clean TiN (100) facet, reaction MoOCl4 → MoOCl3* + Cl* at a full inhibitor layer of pyridine (bound by pyridine → C5H4N* + ½ H2; 4.5 per nm²), less one molecule per cell,, 1.78 nm² supercell, gas pressure 10 Pa
functional: transition-state theory on rev-vdW-DF2//r2SCAN+rVV10
remark: not checked against measurements; no saddle was found; the products lie above the transition state; with estimated vibrations
log10 of the forward rate per site in s⁻¹, ignoring the reverse reaction (400 °C): 4.1

amorphous gallium zinc oxide with an atomic Ga:Zn ratio of 5:1, O atom (bonded to 3 Ga; 3.48 Å from the defect) at an O vacancy holding two H (charge +2; as one H on metal and a hydroxyl; the missing O was bonded to 3 Ga; nearest metals Ga at 1.8 Å, Ga at 1.9 Å, Ga at 2.2 Å, Ga at 3.4 Å and Ga at 3.7 Å)
functional: HSE06 on r2SCAN geometries
remark: such values missed their lab check; a learned potential made the glass
quadrupole coupling C_Q of ¹⁷O: 3.62 MHz

wurtzite-structure AlN containing 16.7 at.% zinc and 16.7 at.% titanium relative to total cations, film orientation (0001), -3% biaxial strain, Al32Zn8Ti8N48 simulation cell, one quasi-random structure
functional: r2SCAN+rVV10
mean Bader charge of Al: 2.50 e
mean Bader charge of Zn: 1.10 e
mean Bader charge of Ti: 2.02 e
mean Bader charge of N: -2.19 e

isolated Ru adatom on Ta(110) with 25% W in the top layer
functional: r2SCAN+rVV10
remark: the added element's arrangement is assumed
distance to the nearest W atom (at its lowest site): 2.39 Å
height above the clean surface's outermost atom (at its lowest site): 1.67 Å
Bader charge (at its lowest site): -0.91 e
magnitude of its Hirshfeld spin moment (at its lowest site): 0.00 μB